First-principles data

- F⁻-induced Ga–N bond scission in the GaN model cluster GaF2(H2O)-NHGa(OH)2(H2O) in water, 3 extra explicit H2O, [etchant] = 1 M, incoming ligand coordinates to the metal first: ωB97M-V/C-PCM//B3LYP-D4 (remark: this method missed its lab check; includes the metal's uptake of water; the metal may hold too few waters; forms with a further bridge, which can be much lower, were left out) Gibbs energy of the reactant complex relative to the separated reactants (25 °C) -30.8 kJ/mol, Gibbs energy of the first transition state relative to the separated reactants (Ga-F forms, 25 °C) -7.3 kJ/mol, Gibbs energy of the intermediate relative to the separated reactants (with the bond whole and a new group other than water on the metal, 25 °C) -36.5 kJ/mol, Gibbs energy of the second transition state relative to the separated reactants (Ga-N breaks, 25 °C) 22.9 kJ/mol, Gibbs energy of the product complex relative to the separated reactants (25 °C) -42.9 kJ/mol